Calculated properties

La$_2$Pd$_{12}$P$_7$ (P$\bar{3}$)
functional: r²SCAN
average QTAIM atomic volume of La: 20.1 Å³
average QTAIM atomic volume of Pd: 16.0 Å³
average QTAIM atomic volume of P: 15.1 Å³

Y$_2$Fe$_5$Ni$_3$B$_2$ (P6mm)
functional: r²SCAN
average QTAIM atomic volume of Y: 14.3 Å³
average QTAIM atomic volume of Fe: 13.5 Å³
average QTAIM atomic volume of Ni: 13.4 Å³
average QTAIM atomic volume of B: 9.1 Å³

NiPt (Pmmn)
functional: r²SCAN
average QTAIM atomic volume of Ni: 10.4 Å³
average QTAIM atomic volume of Pt: 16.0 Å³

Rb$_2$MoO$_2$F$_4$ (Cmc2$_1$)
functional: r²SCAN
average QTAIM atomic volume of Rb: 24.5 Å³
average QTAIM atomic volume of Mo: 8.6 Å³
average QTAIM atomic volume of O: 16.1 Å³
average QTAIM atomic volume of F: 15.0 Å³

Na$_3$AlO$_3$ (P2$_1$/c)
functional: r²SCAN
average QTAIM atomic volume of Na: 8.8 Å³
average QTAIM atomic volume of Al: 3.6 Å³
average QTAIM atomic volume of O: 20.2 Å³

AgInMo2O8 (C2)
functional: r²SCAN
average QTAIM atomic volume of Ag: 18.0 Å³
average QTAIM atomic volume of In: 11.7 Å³
average QTAIM atomic volume of Mo: 9.5 Å³
average QTAIM atomic volume of O: 13.5 Å³

Ba4SrCa3 (Pmn21)
functional: r²SCAN
average QTAIM atomic volume of Ba: 50.8 Å³
average QTAIM atomic volume of Sr: 53.4 Å³
average QTAIM atomic volume of Ca: 63.0 Å³

ZrTa$_5$C$_5$ (C2/m)
functional: r²SCAN
average QTAIM atomic volume of Zr: 10.4 Å³
average QTAIM atomic volume of Ta: 13.0 Å³
average QTAIM atomic volume of C: 11.8 Å³

Sc$_3$Nb$_2$WC$_6$ (C2/m)
functional: r²SCAN
average QTAIM atomic volume of Sc: 8.9 Å³
average QTAIM atomic volume of Nb: 10.8 Å³
average QTAIM atomic volume of W: 11.6 Å³
average QTAIM atomic volume of C: 13.1 Å³

Y2Cu3AgGe4 (P-4m2)
functional: r²SCAN
average QTAIM atomic volume of Y: 16.0 Å³
average QTAIM atomic volume of Cu: 14.9 Å³
average QTAIM atomic volume of Ag: 19.0 Å³
average QTAIM atomic volume of Ge: 19.8 Å³

BiMnCr$_2$O$_8$ (Cmmm)
functional: r2SCAN+U
average QTAIM atomic volume of Bi: 12.2 Å³
average QTAIM atomic volume of Mn: 6.7 Å³
average QTAIM atomic volume of Cr: 7.3 Å³
average QTAIM atomic volume of O: 11.6 Å³

YPd$_3$Al$_9$ (R32)
functional: r²SCAN
average QTAIM atomic volume of Y: 15.9 Å³
average QTAIM atomic volume of Pd: 34.7 Å³
average QTAIM atomic volume of Al: 11.9 Å³